Computed values

[PET-OMat-S (machine-learned potential)] TiWCu3Ni3 [Pmm2]: lowest optical phonon at the zone centre (negative if imaginary) = -100.1 cm⁻¹
[r2SCAN] BiP [R3m]: lowest optical phonon at the zone centre (negative if imaginary) = 159.7 cm⁻¹
[PBEsol] K2S3 [Cmc21]: lowest optical phonon at the zone centre (negative if imaginary) = 62.50 cm⁻¹, mean electronic relative permittivity = 4.386, long-wavelength refractive index (mean over directions) = 2.094
[PBEsol] beta-BeO, biaxial ε_∥ = +1%, (001) plane: lowest optical phonon at the zone centre (negative if imaginary) = 186.0 cm⁻¹, mean electronic relative permittivity = 3.046 [measured: unstrained BeO (P63mc): electronic permittivity = 2.9 (from n squared)]
[PBE] HgIn2Se4 [I-4], +1.5% biaxial strain in the (001) plane, other dimensions held: lowest optical phonon at the zone centre (negative if imaginary) = 42.10 cm⁻¹
[MACE-MPA-0 (machine-learned potential)] Sn2TeS [P4/mmm]: lowest optical phonon at the zone centre (negative if imaginary) = -121.7 cm⁻¹
[PET-OMat-S (machine-learned potential)] SbSe3 [P4/mmm]: lowest optical phonon at the zone centre (negative if imaginary) = 36.63 cm⁻¹
[PBEsol] ZrTiO4 [F-43m], at the lattice parameters of GeTiO4: lowest optical phonon at the zone centre (negative if imaginary) = -280.9 cm⁻¹, mean electronic relative permittivity = 2.795, long-wavelength refractive index (mean over directions) = 1.672, birefringence (extraordinary less ordinary index) = 0.000 [measured: ZrTiO4 (Pbcn): refractive index = 2.2 (film, at 500 nm)]